| Formula | Space group | Functional | ΔH$_{f}$ [eV/atom] |
|---|---|---|---|
| rhombohedral LiOCN | R3m | r²SCAN+rVV10 | -1.1 |